trigonal Cd2Zn2S3Se in P3m1, under uniaxial strain of +3.6% in the [1-100] direction, other dimensions fixed
functional: PBE+D3(BJ)
hole effective mass (harmonic mean over directions): 0.393 m_e
elastic strain energy: 7.940 meV/atom
uniaxial stress (+ tensile, − compressive): 3.039 GPa

monoclinic MgTi2P2O10 in P21/c, under +2.25% shear between [010] and [100]
functional: PBEsol
hole effective mass (harmonic mean over directions): 2.748 m_e
elastic strain energy: 1.330 meV/atom
shear stress component: 1.628 GPa

Zn2STe in P3m1, +1.12% shear strain between [1-100] and [11-20]
functional: PBE
hole effective mass (harmonic mean over directions): 0.237 m_e
elastic strain energy: 0.244 meV/atom
shear stress component: 0.288 GPa

trigonal InGaAlP3 in P3m1
functional: PBEsol
hole effective mass (harmonic mean over directions): 0.244 m_e

orthorhombic ordered Hf0.25Ti0.75O2 in C222, +1.2% [010] uniaxial strain
functional: GFN1-xTB (tight binding)
remark: doubtful
hole effective mass (harmonic mean over directions): 3.825 m_e

β-NaS in P63/mmc, -1.5% biaxial strain in the (11-20) plane
functional: PBEsol
hole effective mass (harmonic mean over directions): 0.871 m_e
elastic strain energy: 2.072 meV/atom
avg. in-plane stress (+ = tension): -0.783 GPa

orthorhombic Pb2SnTiO6 in Pmm2, +1.6% biaxial strain in (001), no Poisson relaxation
functional: PBE
remark: doubtful
hole effective mass (harmonic mean over directions): 0.760 m_e

monoclinic GeSn3Si2N8 in C2
functional: PBE
hole effective mass (harmonic mean over directions): 1.472 m_e

trigonal Cd2Zn6S7Se in P3m1
functional: PBEsol+D3
hole effective mass (harmonic mean over directions): 0.544 m_e

C in Fd-3m, at 4 GPa
functional: PBEsol
hole effective mass (harmonic mean over directions): 0.340 m_e
experiment: C (diamond, Fd-3m): hole mass = 1.1 m_e (single crystal, 1e+16 carriers per cm³, 300 K, type IIb, p-type, optical)

rhombohedral ScAlO3 in R3m
functional: PBEsol
hole effective mass (harmonic mean over directions): 0.865 m_e

cubic LaSnScTiO6 in F-43m, cell parameters taken from LaSnAlTiO6
functional: r²SCAN
remark: doubtful
hole effective mass (harmonic mean over directions): 0.813 m_e

trigonal GeBi3SbS7 in P3m1
functional: rVV10
hole effective mass (harmonic mean over directions): 0.384 m_e

trigonal Mg3Zn3S5Se in P3m1
functional: GLLB-SC
hole effective mass (harmonic mean over directions): 0.483 m_e

orthorhombic Ga3AlB2N6 in Amm2, pressurized to 2 GPa
functional: rev-vdW-DF2
remark: doubtful
hole effective mass (harmonic mean over directions): 0.603 m_e

ordered Ge0.5Sn0.5I2, two-dimensional crystal, under an in-plane biaxial strain of -0.75%
functional: PBEsol+D3
remark: doubtful
hole effective mass (harmonic mean over directions): 1.250 m_e

tetragonal Ba2SrTi3O9 in P4/mmm, -4.5% [100] uniaxial strain
functional: PBE
hole effective mass (harmonic mean over directions): 1.149 m_e

ScNbO4 in Cmmm
functional: r²SCAN
hole effective mass (harmonic mean over directions): 2.047 m_e

monoclinic GeSn2N4 in P21/m
functional: r²SCAN
remark: doubtful
hole effective mass (harmonic mean over directions): 5.123 m_e

monoclinic ZrSnO4 in Pc
functional: PBE
hole effective mass (harmonic mean over directions): 2.566 m_e

monoclinic SnSi2Ge3 in Cc, (001) biaxial strain, ε = +0.75%
functional: r²SCAN+rVV10
hole effective mass (harmonic mean over directions): 0.116 m_e

cubic BaTiO3 in Pm-3m, +2% [001] uniaxial strain
functional: LDA
remark: doubtful: the differences between the cells may be largely numerical noise or rounding
hole effective mass (harmonic mean over directions): 1.099 m_e

trigonal GeHf3O8 in P312
functional: SCAN
remark: doubtful
hole effective mass (harmonic mean over directions): 2.904 m_e

NaN3 in C2/m
functional: GLLB-SC
hole effective mass (harmonic mean over directions): 2.009 m_e

SnSiC2 in P3m1
functional: PBEsol
hole effective mass (harmonic mean over directions): 0.450 m_e

rhombohedral InGa5N6 in R3, (11-20) biaxial strain, ε = +0.8%
functional: GLLB-SC
hole effective mass (harmonic mean over directions): 0.373 m_e

Ba3HfTi2O9 in Pmm2, +1.6% uniaxial strain along [010]
functional: PBE
remark: doubtful
hole effective mass (harmonic mean over directions): 1.320 m_e

monoclinic Sn2Ge2SeTe3 in Cm
functional: r²SCAN
remark: doubtful
hole effective mass (harmonic mean over directions): 0.143 m_e

Cu2PbO2 in C2/c, -2.25% biaxial strain in the (001) plane, other dimensions held
functional: revPBE+D3(BJ)
remark: doubtful
hole effective mass (harmonic mean over directions): 1.737 m_e

tetragonal HfO2, (001) biaxial strain, ε = -1.5%
functional: PBEsol
remark: doubtful
hole effective mass (harmonic mean over directions): 1.162 m_e

hexagonal ordered InSe0.5S0.5 in P-6m2
functional: rev-vdW-DF2
hole effective mass (harmonic mean over directions): 0.140 m_e

monoclinic WMoS2Te2 in Cm, (100) biaxial strain, ε = +1.5%
functional: LDA
hole effective mass (harmonic mean over directions): 1.192 m_e
elastic strain energy: 5.435 meV/atom
avg. in-plane stress (+ = tension): 2.799 GPa